DFT results

Q: What does MACE-MPA-0 (machine-learned potential) give for Sr$_3$SnTi$_2$O$_9$ (No. 65) (+2.4% biaxial strain in the (001) plane)?
A: The atomic volume is 13.2 Å^3/atom.

Q: What does rev-vdW-DF2 give for Ge4SSeTe2 (P1)?
A: The atomic volume is 25.2 Å^3/atom.

Task: estimate the r²SCAN result for Mn$_4$OF$_6$ (No. 68).
Answer: net magnetization 0.00 μ_B/atom

Task: estimate the GGA-PBE result for NaSb (No. 123).
Answer: lowest zone-center optical phonon frequency (negative if imaginary) 106.6 cm^-1

Task: estimate the SCAN result for cubic perovskite PZO.
Answer: average electron effective mass 0.28 m0

Task: estimate the PET-MAD-S 1.6 (machine-learned potential) result for Co2PAs (Pmc21) (-2.4% biaxial strain in the (001) plane).
Answer: elastic strain energy 11.78 meV per atom and average in-plane stress (tensile positive) -6.705 GPa

Q: What does GGA-PBE give for NaLiMn$_2$S$_4$ (No. 25) (+0.5% biaxial strain in the (001) plane) (remark: not the ground state)?
A: The DOS within ~0.2 eV of E$_F$ is 0.432 states/eV per atom, the largest local magnetic moment (spin contribution) is 3.758 μ_B, the elastic strain energy is 0.060 meV per atom and the average in-plane stress (tensile positive) is 0.408 GPa.

Task: estimate the GGA-PBE result for sphalerite zinc telluride.
Answer: calculated E$_g$ 1.07 eV
In the lab, it shows a band gap of 2.25 eV (cubic, 300 K).

Q: What does non-SCC DFTB (tight binding) give for β-silicon nitride (No. 176) (-1.6% biaxial strain in the (10-10) plane)?
A: The elastic strain energy is 8.400 meV per atom and the average in-plane stress (tensile positive) is -8.109 GPa.

Q: What does PET-OMAD-S+D3(BJ) (machine-learned potential) give for Ga$_2$AlAs$_3$ (No. 44) (+2% biaxial strain in the (001) plane, other dimensions held)?
A: The lowest zone-center optical phonon frequency (negative if imaginary) is 72.96 cm^-1.

Q: What does DFT-LDA give for nickel(II) selenide (NiSe) (No. 131) (+1.5% uniaxial strain along [001])?
A: The Fermi-surface average of v$_F$ is 1.936 10⁵ m/s.

Task: estimate the MACE-MPA-0 (machine-learned potential) result for Sr3O2S (P-3m1).
Answer: atomic volume 20.7 Å^3/atom

Task: estimate the HSE06@PBE result for Ag6Cl5I (Cmmm).
Answer: calculated direct band gap 3.914 eV

Q: What does rVV10 give for MoSeTe (P-6m2) (-1.5% biaxial strain in the (0001) plane)?
A: The lowest zone-center optical phonon frequency (negative if imaginary) is 23.78 cm^-1.

Q: What does GGA-PBE give for AlGaO$_3$ (No. 8)?
A: The calculated density is 4.658 g/cc, the average nearest-neighbour interatomic distance is 1.843 Å, the unit-cell parameter a is 12.19 Å, the lattice parameter b is 3.011 Å, the unit-cell parameter c is 5.793 Å and the conventional unit cell angle β is 103.9 deg.

Q: What does GGA-PBE give for CaMn$_3$Al$_9$ (No. 12)?
A: The net magnetization is 0.00 μ_B/atom.